Simulation summary

With LDA, we obtain for In1 O4 Ta1 (space group Cmmm, orthorhombic) a computed band gap of 2.52 eV.
With HSEsol, we obtain for La1 O6 Sb1 Ti1 (space group P1̄, triclinic) a computed band gap of 4.64 eV.
Calculations on Ag2 Ba3 Lu2 O5 Te2 (space group I4/mmm, tetragonal) with SCAN yield a computed band gap of 2.01 eV.
With r2SCAN, we obtain for LaFe8Sc15S32 (space group R-3m) a computed band gap of 0.41 eV.
With r2SCAN, we obtain for Al2 Fe3 (space group Pmmm, orthorhombic) a computed band gap of 0.00 eV.
With r2SCAN, we obtain for Ga5 Hf1 N7 Zn1 (space group Cm, monoclinic) a computed band gap of 1.63 eV.
Calculations on Bi2 S5 Sb4 Se2 Te4 Zn2 (space group P3̄m1, trigonal) with HSE06 yield a computed band gap of 0.80 eV.
Calculations on Ba1 S16 Sc15 (space group R3̄m, rhombohedral) (no spin) with r2SCAN yield a computed band gap of 0.00 eV.